DFT results

With LDA, we obtain for h-BN-like GaN with 8.33% Y substitution on the cation sublattice, layers constrained to be planar (on a wurtzite-phase (0001) template at 0% epitaxial strain, single quasirandom Ga44Y4N48 supercell) (remark: not checked against measurements) an energy difference from the wurtzite film, E − E_film(wurtzite) of 505.8 meV per formula unit.